Task: estimate the HSE06-D3(BJ)//r2SCAN+rVV10 with a ωB97M-V cluster correction result for the etch step (*Si)SiF3 + HCl(g) → *SiH + SiClF3(g) (HCl breaking the last Si-Si back bond; once the site has reacted with 2 F2) on F-terminated Si(100)-(2×1) (one F per dimer atom) (lateral cell size: 1.18 nm²) (remark: r2SCAN+rVV10 missed its lab check on barriers; may include the relief of strain in an etched pit).
Answer: ΔE‡_rev (adsorbed products → TS) 3.31 eV

Q: What does r2SCAN ΔSCF on r2SCAN+rVV10 geometries give for an N atom (in a molecule with no bond to the surface; bonded to 2 C and Si; accepting an H bond from O) of intact adsorbed SiH3(NiPr2) on amorphous SiO2 with 4.1 OH per nm² (coverage 0.69 per nm²) (remark: its lab check passed, but had no case like this; one small patch, and a learned potential made the glass; the surface is metastable, as it has a lower form; at best metastable, as a reacted form is lower)?
A: The nitrogen 1s ionisation energy referred to the adsorbate-free surface's vacuum level after calibration against a single measured line is 404.35 eV.

Q: What does B2GP-PLYP-D3(BJ)//ωB97X-D3(BJ) give for the gas-phase dissociation CF2ClCF2Cl → CF2ClCFCl + F (parent molecule: 1,2-dichlorotetrafluoroethane) (remark: not checked against measurements)?
A: The BDE(0 K) is 4.81 eV.

Q: What does r2SCAN+rVV10 give for the band of the Ge-Si stretch of SiH3 bonded to Ge (2 modes per cell) at the reacting site after the step Si2H6(g) → SiH3* + SiH3* (at the two atoms of one dimer (bare Ge and bare Ge)) on H/Ge(001)-(2×1) (fully covered apart from the reacting sites) (slab model with a cell area of 2.6 nm²) (remark: the product may have lower forms)?
A: The average interatomic distance in the bonds that stretch is 2.380 Å and the k∥ (Cartesian, interatomic, along the bond) is 8.5 eV/Å².

Task: estimate the RPBE//rev-vdW-DF2 result for loss of one Cl atom from adsorbed Al(CH3)2Cl to the surface, forming Al(CH3)2* and Cl*, on Al-terminated Al3Ta(110) (remark: the saddle is mainly another motion than the bond's breaking).
Answer: reaction barrier measured from the adsorbed reactant 0.52 eV and ETS relative to the gas-phase reactant -0.11 eV

Task: estimate the r2SCAN meta-GGA result for a Ga atom (bonded to 4 O; 3.08 Å from the defect) at interstitial H (charge -1; as H on metal; nearest metals Ga at 1.6 Å, Zn at 2.0 Å, Zn at 2.4 Å, Ga at 3.1 Å and Zn at 3.1 Å) in a-InGaZnO4 (cooling rate 3 K/ps) (remark: not checked against measurements; a learned potential made the glass; usually not the lowest form at this charge; without the cell's charged background, about 0.2 eV higher per unit of positive charge; with the core hole its sign may differ).
Answer: Ga 1s BE shift (initial state only) vs. mean Ga BE of the defect-free film 0.25 eV and Ga 1s BE shift (initial state only, same atom, defective minus pristine) 0.07 eV

Task: estimate the harmonic transition-state theory on RPBE//rev-vdW-DF2 result for the reaction Al(CH3)3I* → Al(CH3)2I* + CH3* on Al-terminated θ-CuAl2(001).
Answer: decadic logarithm of the forward rate coefficient in s⁻¹ at 200 °C 8.9, decadic logarithm of the forward rate coefficient in s⁻¹ at 300 °C 9.6, decadic logarithm of the forward rate coefficient in s⁻¹ at 400 °C 10.1 and 300 °C reverse rate constant per site at unit coverages, log10(k/s⁻¹) 5.1

Task: estimate the r2SCAN+rVV10//rev-vdW-DF2 result for the reaction Sc(CH3CH(CH2)CH3)Br2* → Sc(CH3C(CH2)CH3)Br2* + H* on Al/Sc-terminated Al3Sc(111) (remark: this method puts whole depositions too far uphill).
Answer: energy change of the surface reaction, each species adsorbed on its own -0.10 eV

Q: What does binary-encounter-Bethe (BEB) theory on Hartree-Fock orbitals with an ωB97M-V threshold give for gaseous CoCl2(NMe3) (name: dichloro(trimethylamine)cobalt) (remark: not checked against measurements; Hartree-Fock's electronic state may differ from DFT's)?
A: The electron-impact total ionization cross section (TICS) at 10 eV is 0.0870 Å², the electron-impact total ionization cross section (TICS) at 12 eV is 0.530 Å², the electron-impact total ionization cross section (TICS) at 15 eV is 2.41 Å², the electron-impact total ionization cross section (TICS) at 20 eV is 6.28 Å², the electron-impact total ionization cross section (TICS) at 30 eV is 12.1 Å² and the electron-impact total ionization cross section (TICS) at 50 eV is 17.3 Å².

Task: estimate the a mean-field microkinetic model on r2SCAN+rVV10//rev-vdW-DF2 (worse than guessing on published processes) result for NbSi2 growth on the Si-terminated NbSi2(10-12) surface by thermal ALD with sequential pulses of Nb(N(CH3)2)5 and then SiH4 (doses: 10 Pa for 2 s then 100 Pa for 10 s, with 5 s purges) (remark: this model missed its lab check; growth from the precursor alone may be false; the model has no sink for the precursor's carbon, so any that stays limits growth; saturation is unsure, as dense layers rebuild the surface; no growth of NbSi2, with solid Si3N4 favoured; that may be false, as this functional puts deposition too far uphill; not yet steady).
Answer: net per-cycle Nb growth at 100 °C 0.00 atoms/nm², net per-cycle Si growth at 100 °C 0.0066 atoms/nm², net per-cycle Nb growth at 200 °C 0.00 atoms/nm² and net per-cycle Si growth at 200 °C 0.00 atoms/nm²

Task: estimate the LAK on r2SCAN geometries result for a hydroxyl's H at an O vacancy holding two H (charge +2) in amorphous oxide of In and Ga in the atomic ratio 1:1 (remark: such values missed their lab check, which had only other elements; a learned potential made the glass; some sites aren't minima in HSE06).
Answer: avg. absolute ²H QCC (C_Q, 4 sites) 0.242 MHz, minimum magnitude of the ²H quadrupolar coupling constant C_Q over 4 sites 0.187 MHz, ²H C_Q magnitude (max. of 4 sites) 0.284 MHz and spread (1 s.d.) in the absolute value of the nuclear quadrupole coupling constant C_Q of ²H among 4 sites 0.040 MHz

Q: What does HSE06 + Boltzmann transport with a constant mean free path give for La11Ni4In9 in Cmmm (r2SCAN structure, axes c < a < b) (remark: not checked against measurements)?
A: The orbital MR (B ⊥ I, Bλ = 100 T nm, three-axis average) is 5.6 %, the orbital MR (B ⊥ I, Bλ = 1000 T nm, three-axis average) is 130 %, the longitudinal Lorentz-force magnetoresistance Δρ/ρ0 (three-axis mean, B × mean free path = 100 T nm) is 2.4 % and the longitudinal Lorentz-force magnetoresistance Δρ/ρ0 (three-axis mean, B × mean free path = 1000 T nm) is 25 %.

Q: What does r2SCAN+rVV10 give for the reaction iPrOH → OiPr* + H* (by O-H scission; iPrOH = isopropanol) on amorphous Al2O3 with 7.2×10¹⁴ OH/cm² (1.11 nm² periodic slab model) (remark: this method missed its lab check on barriers; one patch of a glass that a learned potential made; the slab has a lower form)?
A: The surface reaction barrier starting from the adsorbed state is 0.58 eV and the transition-state energy relative to the separated reactants is -0.66 eV.

Q: What does r2SCAN+rVV10 give for a rutile TiO2 supercell (8 formula units) containing 1 interstitial H plus 1 Al substituting for Ti (most stable configuration found, (110)-oriented film coherently strained on RuO2, P1 symmetry, ideal rutile axes with a ≤ b) (remark: not checked against measurements; undoped rutile TiO2 comes out much too soft; includes local shifts around the defects)?
A: The average polar displacement of Ti along a is 0.021 Å, the mean Ti polar displacement along the b axis is 0.019 Å and the average c-axis polar displacement of titanium atoms is 0.127 Å.

Task: estimate the DFT-LDA result for wurtzite AlN with B on 4.17% of the cation sites ((0001) film at +2% biaxial strain, one quasi-random Al46B2N48 cell, single domain) (remark: not checked against measurements).
Answer: piezoelectric stress coefficient e33 2.07 C/m2, piezoelectric stress coefficient e31 -0.55 C/m2, piezoelectric stress coefficient e15 -0.19 C/m2 and effective piezoelectric stress coefficient e31,f of a clamped film -1.28 C/m2

Task: estimate the HSE06 hybrid DFT result for Cu on Zn's site next to a vacancy of Zn in wurtzite ZnO in P63mc (in its lowest form at each charge) (remark: not checked against measurements).
Answer: change in defect formation energy at -1.5% volumetric strain under hydrostatic deformation, charge state -2, Fermi level at the VBM 13 meV, change in defect formation energy at +1.5% volumetric strain under hydrostatic deformation, charge state -2, Fermi level at the VBM -31 meV, change in defect formation energy at -2% biaxial strain in the (001) plane for charge state -2, with the Fermi level at the VBM -24 meV, change in defect formation energy at +2% biaxial strain in the (001) plane for charge state -2, with the Fermi level at the VBM -88 meV, formation enthalpy change of the defect in charge state -2 with uniaxial loading along [100] to -1% strain, preferred orientation, Fermi energy at the valence-band edge -36 meV and formation enthalpy change of the defect in charge state -2 with uniaxial loading along [100] to +1% strain, preferred orientation, Fermi energy at the valence-band edge -49 meV

Q: What does scalar-relativistic r2SCAN give for the Se + Te system (two neutral atoms in free space) (for the lowest-energy unrestricted determinant found)?
A: The Nα − Nβ at R = 0.3 Å is 2, the Nα − Nβ at R = 0.45 Å is 4, the Nα − Nβ at R = 0.5 Å is 4, the Nα − Nβ at R = 0.6 Å is 4, the Nα − Nβ at R = 0.7 Å is 2 and the Nα − Nβ at R = 0.8 Å is 2.

Q: What does r2SCAN+rVV10 give for non-polar orthorhombic (Pbcn) HfO2 with Ca on 3.12% of the cation sites and compensating vacancies on 1.56% of the O sites (stress-free, one quasi-random Hf31CaO63 cell)?
A: The Ca effective coordination number is 5.0, the average first-shell bond length of Ca is 2.260 Å, the Hf effective coordination number is 5.8, the average first-shell bond length of Hf is 2.077 Å, the O effective coordination number is 2.9 and the average first-shell bond length of O is 2.080 Å.

Q: What does r2SCAN+rVV10 give for the reaction Ag* + NH3(g) → Ag(NH3)* at a top Ag atom (originally bonded to 4 Cl) on (100) surface of AgCl (in-plane supercell area: 1.81 nm2) (remark: not checked against measurements; the whole slab distorted, so it may not be the real surface)?
A: The ΔE_uptake of the ligand is -0.84 eV.

Q: What does HSE06 hybrid DFT give for an N vacancy near the interface of SiO2 on the polar faces of GaN (1.3 Å into the GaN from interface 1 (Ga-face (0001) GaN against SiO2), site bonded to 4 Ga) (remark: one site in one model; one charge is only metastable; this method missed its lab check; includes rebonding)?
A: The ε_vert(-3→-2) − E_VBM(GaN) is 3.03 eV, the reorganization energy in the final charge state, q = -3 → -2 is 1.19 eV and the mass-weighted atomic displacement on charge capture or emission, ΔQ (-2/-3) is 9.2 amu^½ Å.

Task: estimate the LAK result for HfBe2 in P6/mmm, no. 191 (cell and coordinates from the r²SCAN meta-GGA) (remark: the lattice has imaginary phonons at 295 K in one or more functionals).
Answer: average Fermi velocity 6.19 ×10⁵ m/s

Q: What does scalar-relativistic r2SCAN give for the Ni + Mo system (two neutral atoms in free space) (lowest-energy state found, with respect to the isolated atoms) (remark: not checked against measurements)?
A: The interaction energy at a separation of 1.2 Å is 38.81 eV, the interaction energy at a separation of 1.3 Å is 22.88 eV, the interaction energy at a separation of 1.4 Å is 13.14 eV, the interaction energy at a separation of 1.5 Å is 7.195 eV, the interaction energy at a separation of 1.6 Å is 3.575 eV and the interaction energy at a separation of 1.8 Å is 0.113 eV.

Task: estimate the r2SCAN+rVV10 result for a 2-atom Rh cluster on W(110), with half a layer of O in threefold hollows (2×1) (lowest form found, including any reaction with the surface) (remark: this method missed its lab check; it reacts with the surface, and a lower structure may well be missing).
Answer: cluster binding energy per atom vs. separated adatoms on the surface (positive = bound) 0.01 eV, formation energy per atom with respect to bulk metal 0.66 eV and Eb = (E_slab + n E_atom − E_cluster/slab)/n 5.13 eV

Q: What does r2SCAN+rVV10//rev-vdW-DF2 give for SiClF2* ⟶ SiClF* + F* at the Si-terminated (011) facet of PtSi (lattice constants b < a < c) (remark: the same calculation in rev-vdW-DF2 missed its lab check)?
A: The reaction barrier measured from the adsorbed reactant is 0.73 eV.